Formula  Space group  System  Theory  Remark  Result
F occupying the oxygen site in amorphous 2:1:2 In-Ga-Zn oxide  -  parent site O, CN = 3: Ga (1.80 Å), Zn (1.96 Å), In (2.10 Å)  r2SCAN  a learned potential made the glass; not checked against measurements; one site in one model  Fermi level, counted upwards from the conduction band minimum, at which the ion takes two electrons and parts into a neutral O vacancy and a distant ion (charge +1) 0.57 eV
a-Ti60Al15N25  -  melted and then quenched  PBEsol  a learned potential made the glass  mass density ρ 4.49 g/cm³
zinc-blende gallium monoarsenide  -  Nb(Ga), charge state +1, 1 unpaired electron, free-carrier scattering neglected, defect concentration 1 × 10²⁰ cm⁻³  HSE06 (partly with r2SCAN force constants) + T-matrix and Boltzmann transport  the same calculation in r2SCAN missed its lab check on dopants that give free carriers; the defect's scattering is probably a little low; leaves out scattering by the defect's spin or reorientation; from a small supercell, whose images affect the defect strongly  phononic thermal conductivity k_ph at 200 K 38.0 W m⁻¹ K⁻¹; phononic thermal conductivity k_ph at 400 K 21.7 W m⁻¹ K⁻¹; phononic thermal conductivity k_ph at 600 K 15.2 W m⁻¹ K⁻¹
third saddle point along the reaction coordinate for Si–Ge cleavage by HF2⁻ in water (SiGe modeled as a Si(OH)F2-GeH3 cluster)  -  3 further explicit waters, etchant at 1 mol/L, associative path; at this point: Si-Ge breaks  ωB97M-V/SMD//B3LYP-D4  -  Si(central)–Ge(leaving) Wiberg index 0.08; IAO atomic charge at the Si centre 2.05 e; IAO atomic charge on the departing Ge atom -0.39 e
a-InGaZnO (In:Ga:Zn = 2:1:3)  -  O atom (bonded to 2 In, 1 Ga and 1 Zn; to 1 In, 1 Ga and 1 Zn without the defect; 3.36 Å from the defect) at an O vacancy (charge +2; the missing O was bonded to 2 Ga and 2 Zn; nearest metals Ga at 1.9 Å, Zn at 2.4 Å, Ga at 2.4 Å, Zn at 2.5 Å and Zn at 3.6 Å)  r2SCAN  such values missed their lab check; a learned potential made the glass; includes a lasting rearrangement of the glass; the sign means little, as η is near 1  ¹⁷O quadrupolar coupling constant C_Q 2.92 MHz; quadrupole asymmetry parameter η 0.98
3C-carborundum  F-43m, cubic  vanadium replacing Si, 3C polytype, charge 0, spin 1/2, about D2d symmetry, nucleus: Si with 4 C at 1.88 to 1.89 Å, 3.09 Å from the atom with the most spin, mean of 4 alike  DD-PBE0 on HSE06 geometries  -  Voronoi atomic spin population ρ 0.000 electrons
(101) face of α-cristobalite SiO2 carrying 4.9 NH2 per nm²  -  etch step (*O)2SiF2 + HF(g) + NH3(g) → (*O)SiF3 + *OH + NH3(g) (HF breaking the Si-O back bond, with NH3 as the proton's relay; once the site has reacted with 1 HF), cell area 1.63 nm²  RPBE//r2SCAN+rVV10  r2SCAN+rVV10 missed its lab check on barriers; the products lie above the transition state; the saddle covers only part of the step; the surface is metastable, as it has a lower form  E_act (adsorbed reactants → TS) 0.42 eV; ΔE‡ measured from the separated reactants -0.06 eV
2H-MoSe2 (P63/mmc) with Sb on 6.25% of the Se sites (2.0×10²¹ cm⁻³)  -  bulk layered crystal, periodic array of neutral dopants, at the undoped r2SCAN+rVV10 lattice, no spin-orbit coupling  r2SCAN on r2SCAN+rVV10 geometries  not checked against measurements  E_V(doped) − E_V(undoped) with the host cores aligned 0.138 eV; valence-band-edge spectral weight after doping 94 %; percentage contribution of antimony to the valence band maximum (VBM) 6.7 %; E_v(minority spin) − E_v(majority spin) 0.038 eV; energy shift of the bottom of the conduction band on doping, with the cores of the host atoms lined up 0.035 eV; conduction-band-edge spectral weight after doping 95 %
bixbyite diindium trioxide  Ia-3, cubic  nearest-neighbor Va(O)–Hf(In) pair, In site in a shell of 6 O, mean radius 2.19 Å, charge states +3 and +2 with net moments of 0 μB and 1 μB respectively  HISS  the pair isn't bound at some charges; such values missed their lab check  E_opt (vertical), electron photoionization to the conduction band from charge +2 1.52 eV
(110) face of bare tantalum  -  ordered monolayer of the phosphonic acid C18H39O3P (R-PO(OH)2 → RPO3* + H2, R = octadecyl)  optB88-vdW on rev-vdW-DF2 geometries  not checked against measurements; a small difference, which magnifies errors  ΔE_rxn per additional molecule for a coverage change from 3.72 to 4.35 nm⁻² (exothermic if negative) -4.4 eV; ΔE_rxn per additional molecule for a coverage change from 4.35 to 5.21 nm⁻² (exothermic if negative) -4.6 eV
bare anatase TiO2(101)  -  O atom (bonded to C, and to Ti of the surface) of intact adsorbed EtCOOH, coverage 0.86 per nm²  r2SCAN+rVV10  -  d(O–C) 1.24 angstrom; O(adsorbate)-Ti(surface) bond distance 2.09 angstrom; height h above the top non-H atom of the adsorbate-free slab 1.2 angstrom
diffusion of titanium along the Σ3 (111)[1-10] symmetrical tilt grain boundary in body-centered cubic tungsten  -  -  RPBE  the same calculation in r2SCAN missed its lab check  energy difference between substitutional Ti and the most stable state of Ti there 0.00 eV; energy difference between the substitutional Ti–vacancy pair on W sites and the most stable state of Ti there 1.26 eV; energy of the Ti interstitial/interstitialcy relative to the lowest-energy Ti configuration there 0.93 eV
ordered Hf0.5Zr0.5O2  Pc, monoclinic  Co(Hf), polar orthorhombic phase, Hf and Zr in alternate (001) planes, charge -3, spin 1, about C1 symmetry, nucleus: O with 2 Zr at 2.09 to 2.14 Å and 1 Hf at 2.16 Å, 2.42 Å from the atom with the most spin  PBEsol on HSE06 geometries  -  ¹⁷O isotropic hyperfine coupling constant -9.96 MHz; ¹⁷O anisotropic hfi parameter (A∥ − a)/2 -1.71 MHz; eQV_zz/h at the ¹⁷O nucleus -0.83 MHz; Voronoi atomic spin population ρ 0.018 electrons
Be at an Zr site in a-Zr41Si11N48  -  averaged over sites  PBEsol on r2SCAN geometries  not checked against measurements; a learned potential made the glass  substitution energy relative to bulk Be and bulk Zr 2.23 eV
excess Ru atom in non-crystalline CaMgSi2O6  -  charge state -1, E_F at midgap, averaged over the lowest-energy site of each cell  PBEsol on r2SCAN geometries  not checked against measurements; a learned potential made the glass  solution energy relative to bulk Ru 5.08 eV; E_sol vs. isolated Ru atom -2.69 eV
AlH(CH3)2 adsorbed on Al-terminated Al3Ta(110) precovered with 17.9 Ta per nm²  -  1.4 nm² cell  rev-vdW-DF2  it may split as it lands  d(Al_ads–Ta_surf), shortest 2.71 angstrom; d(C_ads–Ta_surf), shortest 2.48 angstrom; d(H_ads–Ta_surf), shortest 1.96 angstrom; longest aluminum-carbon bond length in the adsorbate 2.18 angstrom; intramolecular Al–H bond length of the adsorbed species 1.79 angstrom
pristine monoclinic WO3(001)  -  etch step Br2(g) → Br (on 1 O) + Br (on 1 W) (Br2 breaking its Br-Br bond), 1.08 nm² supercell  transition-state theory on rev-vdW-DF2//r2SCAN+rVV10  not checked against measurements  log10 of the pseudo-first-order rate constant in s⁻¹ per free site, from the gas at 1 Torr and 25 °C -17.0; log10 of the pseudo-first-order rate constant in s⁻¹ per free site, from the gas at 1 Torr and 250 °C -9.1; log10 of the pseudo-first-order rate constant in s⁻¹ per free site, from the gas at 1 Torr and 600 °C -4.8; common logarithm of the elementary-step rate constant in s⁻¹ at 25 °C, referenced to the adsorbed state -13.9; common logarithm of the elementary-step rate constant in s⁻¹ at 250 °C, referenced to the adsorbed state -2.9; common logarithm of the elementary-step rate constant in s⁻¹ at 600 °C, referenced to the adsorbed state 2.9
As on the dangling-bond Si site of N_2O≡Si•, near the Si4O5N2-on-Si(001) interface  -  a-Si4O5N2 side of interface 1, d = 4.1 Å  HISS  one site in one model; not checked against measurements  passivation reaction energy (negative if exothermic) exchanging atoms with grey As and Si (Fermi level at mid-gap of Si) 2.63 eV
α-gallium mononitride  -  nearest-neighbor Sc(Ga)–B(Ga) pair, charge +1, Cs symmetry, local vibrational mode: the 3rd highest of 8, mostly of atoms other than the defect's B  HSE06 at r2SCAN's lattice  -  harmonic vibrational wavenumber 842 cm^-1
a-InGaZnO (In:Ga:Zn = 1:3:6)  -  O atom (bonded to 4 Zn; 3.30 Å from the defect) at interstitial H (charge -1; as a hydroxyl; nearest metals Zn at 2.6 Å, Zn at 2.6 Å, Zn at 2.6 Å, Ga at 2.7 Å and Zn at 2.7 Å)  r2SCAN  such values missed their lab check; a learned potential made the glass; metals trap two of the electrons, and in HSE06 such forms are almost never as stable as charge +1; includes a lasting rearrangement of the glass  ¹⁷O quadrupolar coupling constant C_Q -2.31 MHz; quadrupole asymmetry parameter η 0.66
adsorbed SiH2I2 on bare Pt(111)  -  coverage 0.94 per nm², reacted: split into SiH (on Pt), H (on Pt) and 2 × I (on Pt), 1 Si-H and 2 I-Si bonds opened  r2SCAN+rVV10  -  net atomic (Bader) charge on the original adsorbate atoms 1.74 e; adsorbate-induced work function change -1.10 eV
aqueous conversion of [Sr(C2H7O7P2)(H2O)7]⁺ (capped square antiprismatic, singlet, ligand bound by 2 phosphoryl O, protonated at alcohol O and phosphoryl O ×3) to [Sr(C2H7O7P2)(H2O)6]⁺ (dodecahedral, singlet, ligand bound by 1 alcohol OH and 1 phosphoryl O, protonated at coordinated alcohol O and phosphoryl O ×3)  -  balanced by liquid water; ligand, in any protonation state: 1-hydroxyethane-1,1-diphosphonate  LC-ωPBE-D3(BJ)/SMD//B3LYP-D4 with no outer waters  not checked against measurements  ΔG° at 25 °C -18.8 kJ/mol
substrate-free ZrO2 film with a thickness of 8 cation layers, cut parallel to the (011) plane of the polar Pca21 crystal  -  polar along c, 1 N_O (positive face) and 1 F_O (negative face) per 38 Å² surface cell  LDA on r2SCAN+rVV10 geometries  not checked against measurements  vacuum level of the positively polarized surface relative to the negatively polarized surface -0.21 eV
amorphous indium-gallium oxide (2:1 In:Ga)  -  O atom (neighbours Ga at 1.89 Å (which has 4 O), Ga at 1.93 Å (4 O), In at 2.17 Å (5 O), In at 2.56 Å (5 O); 1.69 Å from the defect) at an O vacancy (charge +2; the missing O was bonded to 3 In and 1 Ga; nearest metals In at 2.1 Å, Ga at 2.1 Å, In at 2.4 Å, In at 2.7 Å and Ga at 3.1 Å)  r2SCAN with half a core hole  such values missed their lab check; a learned potential made the glass  defect-induced shift of the same atom's O K-edge onset 0.26 eV; centre-of-gravity shift of the O K-edge absorption spectrum with respect to the same atom in the defect-free cell -0.26 eV